Simulation summary

a-InGaZnO (In:Ga:Zn = 2:1:3), O atom (bonded to 1 In, 1 Ga and 2 Zn; 2.54 Å from the defect) at interstitial H (charge -1; as H on metal; nearest metals Zn at 1.7 Å, Zn at 1.7 Å, Zn at 2.6 Å, Zn at 2.7 Å and Zn at 3.0 Å) by DFT-r2SCAN (remark: not checked against measurements; a learned potential made the glass; usually not the lowest form at this charge; includes a lasting rearrangement of the glass; without the cell's charged background, about 0.2 eV higher per unit of positive charge; with the core hole its sign may differ) -> initial-state chemical shift of the O 1s binding energy from its mean in the defect-free film 0.66 eV, change in the atom's initial-state O 1s binding energy on introducing the defect -0.06 eV
elementary step HI* → H* + I* on F/Mo(110) (F precoverage 10.7 nm⁻²), simulation cell of 1.12 nm² in the surface plane by optB88-vdW//rev-vdW-DF2 (remark: not checked against measurements; an adsorbed state may be short-lived; the layer rearranges into a higher form than its reference, and a lower one may exist; the layer has a lower arrangement that the search missed) -> reaction energy E_rxn, non-interacting separate adsorbates -2.11 eV
amorphous As2Se3 network, one HF molecule, single-cell bottleneck, center-to-nearest-atom distance 2.54 Å in the pristine glass, closest approach 2.44 Å between H and Se, evaluated at the transition state by r2SCAN+rVV10 (remark: a learned potential made the glass) -> net charge of the molecule from Bader analysis -0.08 e, internuclear distance of the molecule's bond 0.946 Å, greatest distance moved by any atom of the glass 0.85 Å, energy cost of deforming the glass 0.26 eV
a-InGaZnO (In:Ga:Zn = 4:1:1), In atom (neighbours O at 2.12, 2.15, 2.17, 2.26 and 2.30 Å; nearest metal Ga at 3.23 Å; 1.9 Å from the defect) at an O vacancy with one H 2.0 Å away (charge 0; as H on metal; the missing O was bonded to 3 In and 1 Zn; the metals nearest to the vacant site are In at 1.9 Å, Ga at 1.9 Å, In at 2.5 Å, In at 3.0 Å and Zn at 3.0 Å) by LAK on r2SCAN geometries (remark: not checked against measurements; a learned potential made the glass; the structure isn't a minimum in HSE06; it may ionize in a larger cell; the isotropic part lacks core polarization; this form is never the stable one in HSE06) -> isotropic hyperfine interaction with the indium-115 nucleus 1150 MHz, weakest principal hyperfine coupling to the indium-115 nucleus 1095 MHz, second-strongest principal hyperfine coupling to the indium-115 nucleus 1100 MHz, ¹¹⁵In hyperfine coupling tensor principal component (largest in magnitude) 1256 MHz
a-SiO2 (4.1 OH/nm²), reaction O-H* + Ta(NMe2)5 → O-Ta(NMe2)4* + HNMe2 (first ligand exchange), periodic cell with a 1.45 nm² cross section by r2SCAN+rVV10 (remark: one patch of a glass that a learned potential made) -> TS bond length of the new H-N bond 1.36 Å, TS bond length of the new Ta-O bond 3.25 Å, saddle-point distance R(O···H) of the bond broken in the reaction 1.14 Å, saddle-point distance R(Ta···N) of the bond broken in the reaction 2.19 Å, lower limit of the transition-state imaginary vibrational frequency 390 cm^-1
HBr* → Br* + H* on tetragonal MoSi2(112), Si termination, Br precoverage 6.5 nm⁻², simulation cell of 1.24 nm² in the surface plane by harmonic transition-state theory on r2SCAN+rVV10//rev-vdW-DF2 (remark: the same calculation in rev-vdW-DF2 missed its lab check on clean surfaces' barriers; the layer has a lower arrangement that the search missed; the surface itself rearranges) -> decadic logarithm of the reactive sticking coefficient at 300 °C in the absence of blocking by the layer -2.4
GaN, In–H defect pair (In(Ga)–H(i)), most stable geometry for each charge state by DFT-HSE06 (remark: not checked against measurements) -> lowest principal value of the elastic dipole tensor for q = +1, E_F = E_VBM (positive = expansive) 10.0 eV, elastic dipole tensor, middle principal component, q = +1, E_F at VBM, positive if the defect expands the lattice 13.5 eV, largest principal value of the elastic dipole tensor in charge state +1 with the Fermi level at the VBM (positive for lattice expansion) 15.8 eV
tetragonal (P42/nmc) Hf0.5Zr0.5O2, clamped to the polar phase's (011) plane at +1% biaxial strain, in its own lowest orientation, one quasi-random Hf16Zr16O64 cell by DFT-PBEsol (remark: the same calculation in r2SCAN+rVV10 missed its lab check) -> energy relative to the polar o-phase (Pca2_1) film 60.6 meV per formula unit
IrO2 in P42/mnm, tetragonal, vacancy-mediated migration of Mn, occupying the Ir lattice site, associated with a missing Ir atom by optB86b-vdW on r2SCAN geometries (remark: the same calculation in r2SCAN missed its lab check; a saddle isn't fully relaxed; a lower path may be missing) -> diffusion activation energy at constant vacancy concentration 4.10 eV
antipolar orthorhombic (Pbca) Hf0.5Zr0.5O2 with C on 3.12% of the anion sites and compensating vacancies on 3.12% of the O sites, stress-free, one quasi-random Hf16Zr16C2O60 cell by DFT-PBEsol (remark: not checked against measurements) -> energy difference from the polar Pca2_1 phase, E − E(Pca2_1) -6.1 meV per formula unit
gaseous AlH2(NHtBu), name: (tert-butylamido)dihydridoaluminium by binary-encounter-Bethe (BEB) theory on G0W0 levels//ωB97X-D3(BJ) (remark: not checked against measurements) -> electron energy at the ionization cross section maximum 70 eV
ZnO (P63mc) with Bi on 6.25% of the Zn sites (2.6×10²¹ cm⁻³), periodic array of neutral dopants, at the undoped r2SCAN lattice, no spin-orbit coupling by HSE06 on r2SCAN geometries (remark: this method missed its lab check) -> theoretical band gap change of the undoped host at the same electron concentration in a jellium background -0.273 eV, shift of the absorption edge to higher energy in the dopant-free host with the same number of extra electrons in jellium 1.819 eV, m*_opt (undoped host + jellium, same electron concentration) 0.531 mₑ, unscreened Drude plasma energy with the dopants replaced by jellium at the same free-electron density 2.62 eV
a-InGaZnO (In:Ga:Zn = 5:1:3), In atom (bonded to 7 O at 2.18 to 2.57 Å), quenched, defect-free, sample ID 5 by LAK on r2SCAN geometries (remark: such values missed their lab check, which had only other elements; a learned potential made the glass; the sign means little, as η is near 1) -> QCC C_Q for In-115 131 MHz
a-InGaZnO (In:Ga:Zn = 3:2:1), O atom (bonded to 3 Ga; 3.82 Å from the defect) at interstitial H (charge -1; as H on metal; nearest metals Zn at 1.7 Å, In at 1.8 Å, In at 2.6 Å, In at 3.3 Å and Ga at 3.7 Å) by DFT-r2SCAN (remark: not checked against measurements; a learned potential made the glass; usually not the lowest form at this charge; without the cell's charged background, about 0.2 eV higher per unit of positive charge; with the core hole its sign may differ) -> initial-state chemical shift of the O 1s binding energy from its mean in the defect-free film 0.90 eV, change in the atom's initial-state O 1s binding energy on introducing the defect 0.13 eV
coherent, periodic multilayer of rock-salt-type SrO and BaO with layers parallel to (111), alternating 3 and 1 cation layers, stress-free, space group R-3m by r2SCAN+rVV10 (remark: not checked against measurements) -> theoretical bandgap 3.2 eV
a-InGaZnO (In:Ga:Zn = 2:3:1), O atom (bonded to 1 In and 2 Ga at 1.83 to 2.12 Å), quenched, defect-free, sample ID 3 by r2SCAN with semicore states (remark: such values missed their lab check; a learned potential made the glass) -> ¹⁷O quadrupole coupling constant (C_Q) 5.76 MHz